Calculated properties

Compound; Space group; Case; Theory; Result
ordered AlSb0.5As0.5; P-6m2, no. 187; -; SevenNet-l3i5 (machine-learned potential); volume 21.5 Å³ per atom
CuSn2Zn3O6; P4mm; -; DFT-LDA; volume 13.4 Å³ per atom
Sc3RuCoGa4; P-6; -0.8% biaxial strain in the (0001) plane; SevenNet-l3i5 (machine-learned potential); volume 16.5 Å³ per atom
molybdenum diphosphide; Cmc21, no. 36; at 3 GPa; DFT (PBEsol); density of states within about 0.2 eV of the Fermi level 0.162 states/eV per atom